Computed values

tetragonal Cu2ZnTiS4 (space group No. 121) by DFT (r2SCAN) → enthalpy of formation -0.92 eV per atom
RbNa2AgSO (space group Pmn21) by SevenNet-l3i5 (machine-learned potential) → enthalpy of formation -0.90 eV per atom
triclinic Au2In2TeSe3 (space group No. 1) by DFT (r2SCAN) → enthalpy of formation -0.38 eV per atom
hexagonal TiNbAlN (space group No. 187) by DFT (LDA) → enthalpy of formation -1.18 eV per atom
AsSI (space group P21/m) by RPA@r2SCAN → enthalpy of formation -0.26 eV per atom
Pb3ZnS4 (space group P4/mmm) by DFT (r2SCAN) → enthalpy of formation -0.60 eV per atom
Sc2AlSi2 (space group Immm) by hybrid DFT (HSE06) → enthalpy of formation -0.76 eV per atom
trigonal ordered Mg0.5Hg0.5Te (space group No. 156) by DFT-PBEsol → enthalpy of formation -0.47 eV per atom
cubic BaPt4Ga (space group No. 216) by SCAN+rVV10 → enthalpy of formation -0.52 eV per atom
Ag5Y (space group P4/mmm) by BEEF-vdW → enthalpy of formation -0.10 eV per atom
orthorhombic Sn7C (space group No. 25) by DFT (LDA) → enthalpy of formation 0.40 eV per atom
Ba2Zn2BiSbF2 (space group P4mm) by PET-MAD-S 1.6 (machine-learned potential) → enthalpy of formation -1.99 eV per atom